DFT results

Within HSE06 ΔSCF on r2SCAN geometries, the O atom (of those within 4 Å) whose 1s level changes most at an O vacancy holding one H (charge -1; with two electrons trapped on metals) in low-density a-InGaZnO4 (ρ = 5.24 g/cm³) (remark: not checked against measurements; a learned potential made the glass; without the cell's charged background, about 0.2 eV higher per unit of positive charge; some sites may ionize in a larger cell; some sites include a lasting rearrangement of the glass; most sites are probably less stable than at charge +1) is found to have a ΔE_B(O 1s) relative to the O average in the defect-free film (mean of the 4 sites coordinated to 1 In, 1 Ga and 1 Zn) of -0.37 eV. bond cleavage in gaseous CuCl(OH)⁻ yielding Cu(OH)⁻ and a neutral Cl atom was studied in ωB97M-V//ωB97X-D3(BJ) (remark: not checked against measurements; the double hybrid and the other functionals disagree), where its 0 K dissociation energy equals 5.54 eV. an O vacancy near the interface of SiO2 on a Si0.75Ge0.25(110) layer strained to the Si lattice (site with bonds to 2 Si in the amorphous SiO2 layer, 5.5 Å from interface 2, E_F at the top of the Si0.75Ge0.25 valence band, with respect to O2 molecules) was studied in HISS (remark: one site in one model; not converged with the cell's size; not checked against measurements), where its ΔE_f, charge state +2 equals 8.34 eV. The reaction O-[C3H9Si]* + MoO2Cl2 → O-MoOCl2(O[C3H9Si])* at a full inhibitor layer of hexamethyldisilazane (bound by SiMe3(NHSiMe3) + H* → SiC3H9* + SiC3H11N; 2.7 per nm²) on a-Al2O3 with a surface OH coverage of 7.2 per nm² (1.11 nm² surface unit cell, gas-phase pressure of 10 Pa) was studied in transition-state theory on HSE06-D3(BJ)//r2SCAN+rVV10 (remark: not checked against measurements; one patch of a glass that a learned potential made; the slab has a lower form; with estimated vibrations), where its common logarithm of the forward reaction rate coefficient (per second, from the adsorbed state) at 400 °C equals 1.6.